Calculated properties

[r²SCAN] monoclinic Hf-Ni-Pd compound Hf2NiPd (C2/m, No. 12): resistivity times mean free path along worst axis = 33.6 ×10⁻¹⁶ Ω m²
[r2SCAN+rVV10] HgIn2Te2 (P21/m): resistivity times mean free path along worst axis = 27.9 ×10⁻¹⁶ Ω m²
[r²SCAN] tetragonal Ba-Sc-Pt-Sn compound Ba2ScPt4Sn3 (P-4m2, No. 115): resistivity times mean free path along worst axis = 49.9 ×10⁻¹⁶ Ω m²
[r²SCAN] orthorhombic scandium iridium hydride ScIrH3 (Cmcm, No. 63): resistivity times mean free path along worst axis = 342 ×10⁻¹⁶ Ω m²
[r²SCAN] CaPdZn (Pnma): resistivity times mean free path along worst axis = 18.4 ×10⁻¹⁶ Ω m²
[r²SCAN] orthorhombic manganese cobalt antimonide Mn2CoSb (Imm2, No. 44): resistivity times mean free path along worst axis = 33.3 ×10⁻¹⁶ Ω m²
[r²SCAN] rhombohedral Hf-Cr-Co compound Hf3CrCo8 (R3m, No. 160): resistivity times mean free path along worst axis = 24.4 ×10⁻¹⁶ Ω m², spin polarisation of current = 5 %
[r²SCAN] tetragonal Tm-Au-In compound Tm2Au2In (P4/mbm, No. 127): resistivity times mean free path along worst axis = 28.8 ×10⁻¹⁶ Ω m²